{"compound": "low-density amorphous InGaZnO₄ (5.53 g/cm³)", "system": "O atom (bonded to 3 In; 3.17 Å from the defect) at an O vacancy with one H 2.7 Å away (charge -1; as H on metal; the missing O was bonded to 2 In and 1 Zn; the metals nearest to the vacant site are Zn at 1.7 Å, In at 1.7 Å, In at 2.3 Å, Zn at 3.2 Å and In at 3.3 Å)", "method": "LAK on r2SCAN geometries", "remark": "such values missed their lab check; a learned potential made the glass; metals trap two of the electrons, and in HSE06 such forms are almost never as stable as charge +1", "¹⁷O quadrupolar coupling constant C_Q [MHz]": 3.64}